Q: What does DFT-PBEsol give for wurtzite GaN alloyed with Ca and Hf at 8.33% and 8.33% of the cation sites, respectively ((0001) thin film under 0% biaxial strain, one quasirandom Ga40Ca4Hf4N48 supercell) (remark: the same calculation in r2SCAN+rVV10 missed its lab check)?
A: The optical permittivity perpendicular to c is 6.15 and the optical permittivity along c is 6.37.

Q: What does DFT-PBEsol give for wurtzite GaN with In on 33.3% of the cation sites ((0001) film at +1% biaxial strain, one quasi-random Ga32In16N48 cell) (remark: the same calculation in r2SCAN+rVV10 missed its lab check)?
A: The optical permittivity perpendicular to c is 7.01 and the optical permittivity along c is 7.18.

Q: What does DFT-HSE06 give for wurtzite GaN alloyed with Ca and Nb at 16.7% and 8.33% of the cation sites, respectively (σ = 0, single SQS configuration, Ga36Ca8Nb4N48) (remark: the same calculation in r2SCAN+rVV10 missed its lab check)?
A: The optical permittivity perpendicular to c is 5.45 and the optical permittivity along c is 5.53.

Q: What does DFT-r2SCAN give for wurtzite AlN with Zn on 16.7% of the cation sites and Si on 16.7% of the cation sites ((0001) film at +3% biaxial strain, one quasi-random Al32Zn8Si8N48 cell) (remark: the same calculation in r2SCAN+rVV10 missed its lab check)?
A: The optical permittivity perpendicular to c is 4.55 and the optical permittivity along c is 4.65.

Q: What does r²SCAN+rVV10 give for arsenic-substituted AlN in the wurtzite structure at an anion-site concentration of 4.17% (Al48N46As2 supercell, cell shape and volume relaxed to zero stress) (remark: this method missed its lab check)?
A: The optical permittivity perpendicular to c is 4.43 and the optical permittivity along c is 4.70.

Task: estimate the DFT-PBEsol result for wurtzite Al0.67Sc0.33N with La on 16.7% of the cation sites ((0001) film at -3% biaxial strain, one quasi-random Al24Sc16La8N48 cell) (remark: the same calculation in r2SCAN+rVV10 missed its lab check).
Answer: optical permittivity perpendicular to c 6.46 and optical permittivity along c 6.57

Task: estimate the DFT (LDA) result for wurtzite GaN doped with 41.7% Sc on the cation sites ((0001) thin film under 0% biaxial strain, one quasirandom Ga28Sc20N48 supercell) (remark: the same calculation in r2SCAN+rVV10 missed its lab check).
Answer: optical permittivity perpendicular to c 6.25 and optical permittivity along c 6.49

Q: What does r²SCAN+rVV10 give for wurtzite GaN with Zn on 12.5% of the cation sites and Si on 12.5% of the cation sites (stress-free, one quasi-random Ga36Zn6Si6N48 cell) (remark: this method missed its lab check)?
A: The optical permittivity perpendicular to c is 5.35 and the optical permittivity along c is 5.54.

Q: What does DFT-PBEsol give for wurtzite AlN alloyed with Mg and Si at 16.7% and 16.7% of the cation sites, respectively ((0001) thin film under -1% biaxial strain, one quasirandom Al32Mg8Si8N48 supercell) (remark: the same calculation in r2SCAN+rVV10 missed its lab check)?
A: The optical permittivity perpendicular to c is 4.58 and the optical permittivity along c is 4.83.

Q: What does DFT (LDA) give for titanium-doped wurtzite Al0.67Sc0.33N (6.25% of the cation sites) with 2.08% compensating cation vacancies (σ = 0, single SQS configuration, Al28Sc16Ti3N48) (remark: the same calculation in r2SCAN+rVV10 missed its lab check)?
A: The optical permittivity perpendicular to c is 5.77 and the optical permittivity along c is 6.21.

Q: What does r²SCAN+rVV10 give for wurtzite-type GaN ((0001) layer biaxially strained by -1%) (remark: this method missed its lab check)?
A: The optical permittivity perpendicular to c is 5.30 and the optical permittivity along c is 5.55.

Task: estimate the r²SCAN+rVV10 result for wurtzite ZnO alloyed with Li and Y at 4.17% and 4.17% of the cation sites, respectively (σ = 0, single SQS configuration, Zn44Li2Y2O48) (remark: this method missed its lab check).
Answer: optical permittivity perpendicular to c 4.23 and optical permittivity along c 4.28

Task: estimate the r²SCAN+rVV10 result for wurtzite AlN with Mg on 8.33% of the cation sites and Hf on 8.33% of the cation sites ((0001) film at -1% biaxial strain, one quasi-random Al40Mg4Hf4N48 cell) (remark: this method missed its lab check).
Answer: optical permittivity perpendicular to c 4.47 and optical permittivity along c 4.73

Task: estimate the r²SCAN+rVV10 result for wurtzite GaN doped with 8.33% Nd on the cation sites (σ = 0, single SQS configuration, Ga44Nd4N48) (remark: this method missed its lab check).
Answer: optical permittivity perpendicular to c 5.76 and optical permittivity along c 5.89

Q: What does DFT-PBEsol give for wurtzite AlN alloyed with Li and P at 4.17% and 4.17% of the cation sites, respectively (σ = 0, single SQS configuration, Al44Li2P2N48) (remark: the same calculation in r2SCAN+rVV10 missed its lab check)?
A: The optical permittivity perpendicular to c is 4.58 and the optical permittivity along c is 4.81.

Q: What does DFT (LDA) give for wurtzite AlN with Si on 12.5% of the cation sites and compensating vacancies on 4.17% of the cation sites (stress-free, one quasi-random Al40Si6N48 cell) (remark: the same calculation in r2SCAN+rVV10 missed its lab check)?
A: The optical permittivity perpendicular to c is 4.47 and the optical permittivity along c is 4.68.

Q: What does DFT-HSE06 give for wurtzite AlN doped with 16.7% Er on the cation sites (σ = 0, single SQS configuration, Al40Er8N48) (remark: the same calculation in r2SCAN+rVV10 missed its lab check)?
A: The optical permittivity perpendicular to c is 4.55 and the optical permittivity along c is 4.70.

Q: What does DFT-HSE06 give for wurtzite GaN alloyed with Mg and Ge at 8.33% and 8.33% of the cation sites, respectively (σ = 0, single SQS configuration, Ga40Mg4Ge4N48) (remark: the same calculation in r2SCAN+rVV10 missed its lab check)?
A: The optical permittivity perpendicular to c is 5.04 and the optical permittivity along c is 5.18.

Task: estimate the DFT-PBEsol result for wurtzite GaN alloyed with Mg and Sn at 8.33% and 8.33% of the cation sites, respectively (σ = 0, single SQS configuration, Ga40Mg4Sn4N48) (remark: the same calculation in r2SCAN+rVV10 missed its lab check).
Answer: optical permittivity perpendicular to c 6.11 and optical permittivity along c 6.35

Q: What does DFT-HSE06 give for wurtzite GaN doped with 16.7% Er on the cation sites (σ = 0, single SQS configuration, Ga40Er8N48) (remark: the same calculation in r2SCAN+rVV10 missed its lab check)?
A: The optical permittivity perpendicular to c is 5.36 and the optical permittivity along c is 5.47.

Task: estimate the DFT-PBEsol result for wurtzite AlN doped with 41.7% Sc on the cation sites ((0001) thin film under -2% biaxial strain, one quasirandom Al28Sc20N48 supercell) (remark: the same calculation in r2SCAN+rVV10 missed its lab check).
Answer: optical permittivity perpendicular to c 5.56 and optical permittivity along c 5.85

Task: estimate the DFT-PBEsol result for wurtzite Al0.67Sc0.33N with Mg on 4.17% of the cation sites and Ti on 4.17% of the cation sites (stress-free, one quasi-random Al28Sc16Ti2Mg2N48 cell) (remark: the same calculation in r2SCAN+rVV10 missed its lab check).
Answer: optical permittivity perpendicular to c 5.59 and optical permittivity along c 5.98

Q: What does r²SCAN+rVV10 give for wurtzite Al0.67Sc0.33N with As on 4.17% of the anion sites (stress-free, one quasi-random Al32Sc16N46As2 cell) (remark: this method missed its lab check)?
A: The optical permittivity perpendicular to c is 5.21 and the optical permittivity along c is 5.61.

Task: estimate the r²SCAN+rVV10 result for wurtzite GaN with Be on 4.17% of the cation sites and Ti on 4.17% of the cation sites (stress-free, one quasi-random Ga44Be2Ti2N48 cell) (remark: this method missed its lab check).
Answer: optical permittivity perpendicular to c 5.49 and optical permittivity along c 5.68